DFT-HSE06 gives Al7As16BiCuGa7 (C2) a net magnetic moment μ of 0.0 μ_B/atom.

DFT-r2SCAN gives Li2CdSiS4 (C2) a net magnetic moment μ of 0.0 μ_B/atom.

DFT-r2SCAN predicts that N2NaRe (P21/m) has a net magnetic moment μ of 0.0 μ_B/atom.

r2SCAN+rVV10 predicts that Ag2CsPdRbTe3 (P21/m) has a net magnetic moment μ of 0.0 μ_B/atom.

DFT-r2SCAN gives O6Rb3TeY (R-3c) a net magnetic moment μ of 0.0 μ_B/atom.

DFT-r2SCAN gives Na5Y4Si4O17 (I-4) (remark: the magnetic order is undecided) a net magnetic moment μ of 0.0 μ_B/atom.

DFT-r2SCAN gives Ag3As2O7 (P-421m) a net magnetic moment μ of 0.0 μ_B/atom.

r2SCANh gives Ag8Ga7Mg16PS31Sn (Cm) a net magnetic moment μ of 0.0 μ_B/atom.

r2SCAN+rVV10 gives Cs2InPt2 (Ibam) a net magnetic moment μ of 0.0 μ_B/atom.

DFT-r2SCAN gives Ti2Fe4SnSi (P4/mmm) a net magnetic moment μ of 0.0 μ_B/atom.

r2SCAN+rVV10 gives Ba2Nb2O7 (Cmc21) a net magnetic moment μ of 0.0 μ_B/atom.

DFT-r2SCAN predicts that CaGeO6SrTi (R3) has a net magnetic moment μ of 0.0 μ_B/atom.

DFT-r2SCAN gives Na2O6Sr2 (I213) a net magnetic moment μ of 0.0 μ_B/atom.

DFT-r2SCAN predicts that S9Sr4Ta2 (P321) has a net magnetic moment μ of 0.0 μ_B/atom.

DFT-r2SCAN gives Ag2O5Si2 (I4/mcm) a net magnetic moment μ of 0.0 μ_B/atom.

DFT-r2SCAN gives CaN2Ta (Fd-3m) a net magnetic moment μ of 0.0 μ_B/atom.

DFT-r2SCAN gives L10 GaTi a net magnetic moment μ of 0.0 μ_B/atom.

DFT-r2SCAN predicts that Cu3HILa4Si3 (P3m1) (remark: the magnetic order is undecided) has a net magnetic moment μ of 0.1 μ_B/atom.

DFT-r2SCAN gives tau1-Al3Fe3Si2 a net magnetic moment μ of 0.0 μ_B/atom.

DFT-r2SCAN predicts that Li8OS3 (I4/mmm) has a net magnetic moment μ of 0.0 μ_B/atom.

DFT-r2SCAN gives P2S2Zr3 (Cmmm) a net magnetic moment μ of 0.0 μ_B/atom.

DFT-r2SCAN gives As4V5 (I4/m) (remark: the magnetic order is undecided) a net magnetic moment μ of 0.0 μ_B/atom.

r2SCAN+U gives WMoO6 (Pmn21) a net magnetic moment μ of 0.0 μ_B/atom.

DFT-r2SCAN predicts that In2O5Si (P-1) has a net magnetic moment μ of 0.0 μ_B/atom.